Computed values

Task: estimate the LDA result for W$_{2}$Ag in P-3m1.
Answer: calculated bandgap 0.0 eV

Task: estimate the HSE06 result for ordered SnS$_{0.5}$Se$_{0.5}$ in Pmn2$_{1}$.
Answer: calculated bandgap 1.1 eV

Q: What does HSEsol give for GeSi$_{2}$(11-20) surface in P3m1 (7.8 Å film, hydrogen-capped)?
A: The calculated bandgap is 1.8 eV.

Task: estimate the PBEsol result for the (010) surface of AuCuSn8 in C222 (5.8 Å film).
Answer: calculated bandgap 0.0 eV